With ωB97M-V/SMD//B3LYP-D4 with 12 explicit outer waters, we obtain for the reaction [Ca(C₂H₇O₇P₂)(H₂O)₅]⁺(aq) ⇌ [Ca(C₂H₆O₇P₂)(H₂O)₅](aq) + H⁺(aq) (ligand, in any protonation state: 1-hydroxyethane-1,1-diphosphonate) (remark: this method missed its lab check; the method's mean absolute error on like measurements is 1.6 log units) an acid dissociation exponent at 25 °C of 1.2 and a ΔG°_rxn(25 °C) of 7.0 kJ mol⁻¹.
Calculations on the acid–base equilibrium [Co(C₃H₄N₂)(H₂O)₅]³⁺ ⇌ H⁺ + [Co(C₃H₄N₂)(OH)(H₂O)₄]²⁺ in aqueous medium (ligand, in any protonation state: imidazole) with ωB97M-V/C-PCM//B3LYP-D4 with no outer waters and a literature proton hydration energy (remark: the same calculation in ωB97M-V/SMD missed its lab check; a species may have a lower form) yield an acid dissociation exponent at 25 °C of -12.2.